{"compound": "amorphous Al2O3 with 7.2 × 10¹⁴ F atoms/cm²", "system": "reaction [C6H6N]H* + Ru(EtCp)2 → [C6H6N]Ru(EtCp)* + EtCpH (Ru(EtCp)2 = bis(ethylcyclopentadienyl)ruthenium) at a full inhibitor layer of aniline (bound by aniline → aniline*; 0.9 per nm²), lateral cell area 1.11 nm², under 10 Pa of gas", "method": "transition-state theory on optB88-vdW//r2SCAN+rVV10", "remark": "not checked against measurements; one patch of a glass that a learned potential made; the separated products may be too high; the slab has a lower form; with estimated vibrations", "−kB d ln k_des/d(1/T) of the gaseous product at 250 °C [eV]": 1.14, "log10 of the rate coefficient for desorption of the gaseous product in s⁻¹ at 250 °C": 7.1}
{"compound": "hydroxylated monoclinic ZrO2(-111), with 4.5 bridging OH per nm², carrying the product of O-H* + MoCp2H2 → O-MoH2(C5H5)* + CpH", "system": "reaction MoH2(C5H5)* + H2 → MoH3* + CpH, lateral cell area 1.33 nm², under 10 Pa of gas", "method": "transition-state theory on ωB97M-V//r2SCAN+rVV10", "remark": "not checked against measurements", "−kB d ln k_des/d(1/T) of the gaseous product at 250 °C [eV]": 1.18, "log10 of the rate coefficient for desorption of the gaseous product in s⁻¹ at 250 °C": 6.6}
{"compound": "clean tungsten (110) surface", "system": "reaction C8H20NSi* + H2 → SiMe2(nBu)(NMe2) + H* at a full inhibitor layer of butyl(dimethylamino)dimethylsilane (bound by SiMe2(nBu)(NMe2) → SiC8H20N* + ½ H2; 2.0 per nm²), lateral cell area 1.48 nm², under 10 Pa of gas", "method": "transition-state theory on optB88-vdW//r2SCAN+rVV10", "remark": "r2SCAN+rVV10 missed its lab check on layers' densities and losses", "−kB d ln k_des/d(1/T) of the gaseous product at 250 °C [eV]": 0.92, "log10 of the rate coefficient for desorption of the gaseous product in s⁻¹ at 250 °C": 11.0}
{"compound": "amorphous HfO2 with 6.7×10¹⁴ OH/cm²", "system": "reaction O-H* + Hf(NO3)4 → O-Hf(NO3)3* + HNO3 at a full inhibitor layer of acetylacetone (enol) (bound by Hacac + OH* → C5H7O2* + H2O; 3.3 per nm²), lateral cell area 1.19 nm², under 10 Pa of gas", "method": "transition-state theory on r2SCAN+rVV10", "remark": "not checked against measurements; one patch of a glass that a learned potential made; the inhibitors move aside, over an unknown barrier; with estimated vibrations", "−kB d ln k_des/d(1/T) of the gaseous product at 250 °C [eV]": 0.81, "log10 A (s⁻¹) for desorption of the gaseous product at 250 °C": 17.5, "log10 of the rate coefficient for desorption of the gaseous product in s⁻¹ at 250 °C": 9.6}
{"compound": "amorphous Si3N4 surface with 4.3 NH2 nm⁻² and 4.3 NH nm⁻²", "system": "reaction CCTBA → Co2(CO)5(C6H10)* + CO (CCTBA = dicobalt hexacarbonyl tert-butylacetylene), lateral cell area 1.16 nm², under 10 Pa of gas", "method": "transition-state theory on r2SCAN+rVV10", "remark": "not checked against measurements; a lower, reacted state exists; its edge-sharing tetrahedra may be unusually reactive; one patch of a glass that a learned potential made; the reference surface relaxed to a lower form; the slab has a lower form", "−kB d ln k_des/d(1/T) of the gaseous product at 250 °C [eV]": 0.16, "log10 A (s⁻¹) for desorption of the gaseous product at 250 °C": 14.0, "log10 of the rate coefficient for desorption of the gaseous product in s⁻¹ at 250 °C": 12.5}
{"compound": "wurtzite CoO(0001) with 5.7 bridging OH per nm² (a model of cobalt's native oxide)", "system": "reaction O-H* + HfCp(NMe2)3 → O-Hf(C5H5)(NMe2)2* + HNMe2 (HfCp(NMe2)3 = (cyclopentadienyl)tris(dimethylamido)hafnium), 1.40 nm² cell, gas at 10 Pa", "method": "transition-state theory on r2SCAN+rVV10", "remark": "not checked against measurements; an upper limit", "−kB d ln k_des/d(1/T) of the gaseous product at 250 °C [eV]": 0.46, "log10 A (s⁻¹) for desorption of the gaseous product at 250 °C": 16.5, "log10 of the rate coefficient for desorption of the gaseous product in s⁻¹ at 250 °C": 12.1}
{"compound": "methylated amorphous SiO2 with 2.8 Si-CH3/nm² and 1.4 OH/nm² (model of SiOCH)", "system": "reaction O-H* + NiCp2 → O-Ni(C5H5)* + CpH (NiCp2 = bis(cyclopentadienyl)nickel), lateral cell area 1.45 nm², under 10 Pa of gas", "method": "transition-state theory on rev-vdW-DF2//r2SCAN+rVV10", "remark": "not checked against measurements; its electronic state is in doubt; one patch of a glass that a learned potential made; the slab may have a lower form", "−kB d ln k_des/d(1/T) of the gaseous product at 250 °C [eV]": 0.42, "log10 of the rate coefficient for desorption of the gaseous product in s⁻¹ at 250 °C": 12.8}
{"compound": "amorphous WO3 with 4.1 OH/nm² (model of the native oxide on W)", "system": "reaction O-H* + MoCl5 → O-MoCl4* + HCl at a full inhibitor layer of trimethoxy(propyl)silane (bound by Si(nPr)(OMe)3 + H* → SiC5H13O2* + CH4O; 2.0 per nm²), lateral cell area 1.46 nm², under 10 Pa of gas", "method": "transition-state theory on r2SCAN+rVV10", "remark": "not checked against measurements; a surface atom is drawn up, over an unknown barrier; one patch of a glass that a learned potential made; with estimated vibrations", "−kB d ln k_des/d(1/T) of the gaseous product at 400 °C [eV]": 0.58, "log10 A (s⁻¹) for desorption of the gaseous product at 400 °C": 14.7, "log10 of the rate coefficient for desorption of the gaseous product in s⁻¹ at 400 °C": 10.3}
{"compound": "hydroxylated hexagonal La2O3(0001), with 10.0 OH per nm²", "system": "reaction C6H6N* + H* → aniline at a full inhibitor layer of aniline (bound by aniline + OH* → C6H6N* + H2O; 3.3 per nm²), 1.20 nm² cell", "method": "transition-state theory on r2SCAN+rVV10", "remark": "this method missed its lab check on layers' densities and losses; other bonds change too; the slab has a lower form; the surface has many forms, and lower ones may exist", "−kB d ln k_des/d(1/T) of the gaseous product at 250 °C [eV]": 0.87, "log10 A (s⁻¹) for desorption of the gaseous product at 250 °C": 18.0, "log10 of the rate coefficient for desorption of the gaseous product in s⁻¹ at 250 °C": 9.5}
{"compound": "Cu2O(100) with 5.6 bridging OH per nm² (a model of copper's native oxide), carrying the product of CoCp(CO)2 → C7H4CoO2* + H* (by C-H scission)", "system": "reaction Co(CO)2(C5H4)* + H2 → Co(CO)(C5H4)(H2)* + CO (with the co-reactant's H-H bond parted), 1.43 nm² cell, gas at 10 Pa", "method": "transition-state theory on rev-vdW-DF2//r2SCAN+rVV10", "remark": "not checked against measurements; the precursor's own reaction is doubtful; with estimated vibrations", "−kB d ln k_des/d(1/T) of the gaseous product at 250 °C [eV]": 0.13, "log10 of the rate coefficient for desorption of the gaseous product in s⁻¹ at 250 °C": 13.0}
{"compound": "bare TiN(100)", "system": "reaction C5H7N2* + H2 → IMe + H* at a full inhibitor layer of 1,3-dimethylimidazol-2-ylidene (bound by IMe → C5H7N2* + ½ H2; 3.4 per nm²), 1.78 nm² cell, gas at 10 Pa", "method": "transition-state theory on rev-vdW-DF2//r2SCAN+rVV10", "remark": "r2SCAN+rVV10 missed its lab check on layers' densities and losses", "−kB d ln k_des/d(1/T) of the gaseous product at 250 °C [eV]": 1.43, "log10 of the rate coefficient for desorption of the gaseous product in s⁻¹ at 250 °C": 5.4}
{"compound": "Si(100)-(2×1) surface with one NH2 and one H per dimer and all NH2 groups aligned on one side of the row", "system": "reaction Si-H* + MoCl5 → Si-Cl* + MoHCl4 at a full inhibitor layer of butanethiol (bound by BuSH + NH2* → C4H9S* + NH3; 3.4 per nm²), lateral cell area 1.18 nm², under 10 Pa of gas", "method": "transition-state theory on HSE06-D3(BJ)//r2SCAN+rVV10", "remark": "not checked against measurements; with estimated vibrations", "−kB d ln k_des/d(1/T) of the gaseous product at 400 °C [eV]": 1.07, "log10 of the rate coefficient for desorption of the gaseous product in s⁻¹ at 400 °C": 11.4}
{"compound": "clean ruthenium (0001) surface", "system": "reaction [C6H5O3P]H* + Ru(EtCp)2 → [C6H5O3P]Ru(EtCp)* + EtCpH (Ru(EtCp)2 = bis(ethylcyclopentadienyl)ruthenium) at a full inhibitor layer of phenylphosphonic acid (bound by PhPO3H2 → PC6H6O3* + ½ H2; 1.9 per nm²), lateral cell area 1.57 nm², under 10 Pa of gas", "method": "transition-state theory on rev-vdW-DF2//r2SCAN+rVV10", "remark": "not checked against measurements; with estimated vibrations", "−kB d ln k_des/d(1/T) of the gaseous product at 250 °C [eV]": 2.01, "log10 of the rate coefficient for desorption of the gaseous product in s⁻¹ at 250 °C": -0.6}
{"compound": "a-MoO3 with 4.1 OH/nm² (Mo native oxide model)", "system": "reaction [C2H5O]* + HfCl4 → Cl* + [C2H5O]HfCl3 at a full inhibitor layer of ethanol (bound by EtOH + OH* → C2H5O* + H2O; 3.4 per nm²), less one molecule per cell,, lateral cell area 1.46 nm², under 10 Pa of gas", "method": "transition-state theory on ωB97M-V//r2SCAN+rVV10", "remark": "not checked against measurements; in the adsorbed product the ligand only bridges to the surface; one patch of a glass that a learned potential made; other bonds change too; with estimated vibrations", "−kB d ln k_des/d(1/T) of the gaseous product at 250 °C [eV]": 2.00, "log10 of the rate coefficient for desorption of the gaseous product in s⁻¹ at 250 °C": 0.3}
{"compound": "amorphous InGaZnO4 with 6.9×10¹⁴ OH/cm²", "system": "reaction Ru(PhEt)(Et-chd) → Ru(PhEt)* + Et-chd (Ru(PhEt)(Et-chd) = (1-ethyl-1,4-cyclohexadiene)(ethylbenzene)ruthenium), lateral cell area 1.16 nm², under 10 Pa of gas", "method": "transition-state theory on optB88-vdW//r2SCAN+rVV10", "remark": "not checked against measurements; one patch of a glass that a learned potential made; the slab has a lower form; with estimated vibrations", "−kB d ln k_des/d(1/T) of the gaseous product at 250 °C [eV]": 0.94, "log10 of the rate coefficient for desorption of the gaseous product in s⁻¹ at 250 °C": 5.3}
{"compound": "bare C54 TiSi2(001) surface", "system": "reaction C2H5O* + H2O → EtOH + OH* at a full inhibitor layer of ethanol (bound by EtOH → C2H5O* + H*; 5.1 per nm²), lateral cell area 1.57 nm², under 10 Pa of gas", "method": "transition-state theory on r2SCAN+rVV10", "remark": "this method missed its lab check on layers' densities and losses; other bonds change too; the reference surface relaxed to a lower form; the slab has a lower form; the surface rearranged as it relaxed", "−kB d ln k_des/d(1/T) of the gaseous product at 250 °C [eV]": 0.99, "log10 A (s⁻¹) for desorption of the gaseous product at 250 °C": 17.4, "log10 of the rate coefficient for desorption of the gaseous product in s⁻¹ at 250 °C": 7.8}